Calculated properties

Crystal	System	Theory	Remark	Relative energy ΔE of the reactant complex (free gas + empty glass = 0) [eV]
organosilicate glass (SiCOH) with two methyl groups to three Si (modelled as Si27C18O45H54)	reaction Si-O + H2 → Si-H + H-O of one molecule with one Si-O bond, at one 1.64 Å bond picked as typical, with the attacked Si bonded to 3 O and 1 C, and the leaving O to 2 Si at an angle of 134° to the bond	r2SCAN+rVV10	not checked against measurements; the glass is a bond-switching model	-0.09
amorphous Si₃₆N₂₂C₂₈H₅₄ (SiCN:H, [H] = 39 at.%)	reaction Si-C + CH3OH → Si-OCH3 + H-C of one molecule with one Si-C bond, at one 1.9 Å bond picked as typical, with the attacked Si bonded to 1 N and 3 C, and the leaving C to 1 H and 3 Si at angles of 104°, 110° and 121° to the bond	rev-vdW-DF2 on r2SCAN+rVV10 geometries	not checked against measurements; the glass is a bond-switching model	-0.51